DFT results

Within DFT (r2SCAN), AsH$_{2}$RbZn$_{2}$ in Cmcm, #63 is found to have a closest Zn–H contact distance of 1.75 Å, a closest Zn–As contact distance of 2.53 Å and a closest Rb–H contact distance of 3.35 Å.
Cl$_{8}$In$_{2}$Np in C2/m, #12 was studied in r2SCAN+rVV10, where its closest In–Cl contact distance equals 2.36 Å and its closest Np–Cl contact distance equals 2.51 Å.
Within DFT (r2SCAN), KLi$_{6}$O$_{6}$Zr in R-3m, #166 is found to have a closest Li–O contact distance of 1.94 Å, a closest Zr–O contact distance of 2.11 Å and a closest K–Li contact distance of 2.99 Å.
Ba4Pt2Zn in Cm was studied in DFT (r2SCAN), where its closest Pt–Zn contact distance equals 2.67 Å, its closest Ba–Pt contact distance equals 3.18 Å and its closest Ba–Zn contact distance equals 3.24 Å.
FeLa$_{2}$MnO$_{6}$ in C2/m, #12 was studied in r2SCAN+U, where its closest Mn–O contact distance equals 1.94 Å, its closest Fe–O contact distance equals 1.98 Å and its closest La–O contact distance equals 2.35 Å.
Within DFT (r2SCAN), BiHg$_{3}$Li$_{4}$ in I4/mmm, #139 is found to have a closest Li–Hg contact distance of 2.94 Å and a closest Li–Bi contact distance of 2.95 Å.
Within DFT (r2SCAN), AgF$_{6}$HK in P1, #1 is found to have a closest H–F contact distance of 1.04 Å, a closest Ag–F contact distance of 1.90 Å and a closest K–F contact distance of 2.70 Å.
AlHfScZn in P4mm, #99 was studied in DFT (r2SCAN), where its closest Sc–Zn contact distance equals 2.84 Å, its closest Hf–Zn contact distance equals 2.85 Å and its closest Hf–Al contact distance equals 2.90 Å.
Within DFT (r2SCAN), AuCaF$_{6}$ in P-1, #2 is found to have a closest Au–F contact distance of 1.93 Å and a closest Ca–F contact distance of 2.28 Å.
Within r2SCAN+U+rVV10, Br$_{2}$Ca$_{2}$Cu$_{2}$O$_{4}$Yb in I4/mmm, #139 is found to have a closest Cu–O contact distance of 1.94 Å, a closest Yb–O contact distance of 2.45 Å, a closest Ca–O contact distance of 2.50 Å and a closest Cu–Br contact distance of 2.97 Å.
Within r2SCAN+rVV10, C6H14N2O10 in P-1 is found to have a closest H–O contact distance of 0.97 Å, a closest C–H contact distance of 1.09 Å and a closest O–N contact distance of 1.22 Å.
FrH$_{4}$N$_{2}$O$_{2}$P in P4$_{3}$2$_{1}$2, #96 was studied in DFT (r2SCAN), where its closest N–H contact distance equals 1.02 Å, its closest P–O contact distance equals 1.50 Å and its closest Fr–O contact distance equals 3.18 Å.
ErF4Tl in Cmcm was studied in DFT (r2SCAN), where its closest Er–F contact distance equals 2.12 Å and its closest Tl–F contact distance equals 2.83 Å.
Within DFT (r2SCAN), Bi$_{4}$I$_{2}$O$_{5}$ in P2$_{1}$, #4 is found to have a closest Bi–O contact distance of 2.08 Å and a closest Bi–I contact distance of 3.28 Å.
Within r2SCAN+rVV10, Bi$_{5}$La in Cmmm, #65 is found to have a nearest-neighbour spacing d(Bi–Bi) of 3.36 Å and a closest La–Bi contact distance of 3.39 Å.
Within r2SCAN+rVV10, NiC$_{2}$N$_{2}$H$_{4}$S$_{4}$ in P2$_{1}$/c, #14 is found to have a closest N–H contact distance of 1.01 Å, a closest C–N contact distance of 1.31 Å, a closest C–S contact distance of 1.71 Å and a closest Ni–S contact distance of 2.19 Å.
Within DFT (r2SCAN), IrO$_{16}$Ru$_{7}$ in Immm, #71 is found to have a closest Ru–O contact distance of 1.93 Å and a closest Ir–O contact distance of 1.94 Å.
Au$_{6}$Sc$_{5}$Ti in Immm, #71 was studied in DFT (r2SCAN), where its closest Sc–Au contact distance equals 2.82 Å and its closest Ti–Au contact distance equals 2.99 Å.
AlGa$_{3}$Y$_{3}$ in C2/m, #12 was studied in DFT (r2SCAN), where its nearest-neighbour spacing d(Ga–Ga) equals 2.57 Å, its closest Ga–Al contact distance equals 2.58 Å and its closest Y–Ga contact distance equals 3.02 Å.
Within DFT (r2SCAN), CoPtRh$_{4}$ in P4/mmm, #123 is found to have a closest Co–Rh contact distance of 2.59 Å, a nearest-neighbour spacing d(Rh–Rh) of 2.69 Å and a nearest-neighbour spacing d(Pt–Pt) of 2.70 Å.
Within DFT (r2SCAN), MoRu$_{5}$V$_{6}$ in Cmmm, #65 is found to have a closest V–Mo contact distance of 2.58 Å and a closest V–Ru contact distance of 2.59 Å.
As$_{2}$Pd$_{3}$Y in P-3m1, #164 was studied in DFT (r2SCAN), where its closest Pd–As contact distance equals 2.50 Å, its nearest-neighbour spacing d(Pd–Pd) equals 2.76 Å and its closest Y–As contact distance equals 3.01 Å.
Within DFT (r2SCAN), Ac$_{6}$O$_{12}$Os in R-3, #148 is found to have a closest Os–O contact distance of 1.96 Å and a closest Ac–O contact distance of 2.42 Å.
Within DFT (r2SCAN), Pd$_{8}$SeTe$_{2}$ in C2/m, #12 is found to have a closest Pd–Se contact distance of 2.58 Å and a closest Pd–Te contact distance of 2.61 Å.